Simulation summary

B1 Ir1 Rh1 [Fdd2, no. 43] | DFT-r2SCAN | local magnetic moment on Rh 0.19 Bohr magnetons | local magnetic moment on Ir 0.05 Bohr magnetons
Ba1 F7 Mo1 [P21/m, no. 11] | r²SCAN+U | local magnetic moment on Mo 0.55 Bohr magnetons
C10H9CuN3O6PV [P-1, no. 2] | r²SCAN+rVV10 | local magnetic moment on Cu 0.67 Bohr magnetons
AcAm3N4 [Cmmm] | DFT-r2SCAN | local magnetic moment on Ac 0.06 Bohr magnetons
Al1 Fe5 [Cmmm, no. 65] | DFT-r2SCAN | local magnetic moment on Al -0.14 Bohr magnetons
Ag1 Mn4 Se8 Zn1 [F-43m, no. 216] | DFT-r2SCAN | local magnetic moment on Ag -0.09 Bohr magnetons | local magnetic moment on Zn 0.03 Bohr magnetons | local magnetic moment on Mn 3.86 Bohr magnetons
Co1 Ir1 Mn6 [Cmmm, no. 65] | DFT-r2SCAN | local magnetic moment on Co 1.67 Bohr magnetons | local magnetic moment on Ir 0.27 Bohr magnetons
CrRh9Ir2 [P4/mmm] | DFT-r2SCAN | local magnetic moment on Cr 2.69 Bohr magnetons | local magnetic moment on Ir -0.09 Bohr magnetons
Br6 Cs1 K2 Ti1 [P1, no. 1] | r²SCAN+U+rVV10 | local magnetic moment on Ti 0.89 Bohr magnetons
Cs2 F12 Ni3 Rh1 [R-3m, no. 166] | r²SCAN+U | local magnetic moment on Ni 1.63 Bohr magnetons | local magnetic moment on Rh -0.24 Bohr magnetons
K1 Mo1 O8 S2 [P-3, no. 147] | r²SCAN+U | local magnetic moment on Mo 1.80 Bohr magnetons
Cl8 H2 Pt1 Rb1 [P-1, no. 2] | r²SCAN+rVV10 | local magnetic moment on Pt 0.09 Bohr magnetons